Computed values

Formula & Space group & Method & Orientationally averaged coefficient of linear thermal expansion α at room temperature from r2SCAN with van der Waals interactions [×10⁻⁶ K⁻¹] & r²SCAN mean coefficient of linear thermal expansion (CLTE) between 300 and 1000 K [×10⁻⁶ K⁻¹] & r2SCAN Grüneisen parameter γ at room temperature & (∂P/∂T)_V at room temperature (r2SCAN) [MPa/K] \\
\hline
Sb3 Sc4 Te1 & Pm-3m, #221 & r²SCAN+rVV10, quasi-harmonic to first order & 11.07 & 11.6 & 1.50 & 2.37 \\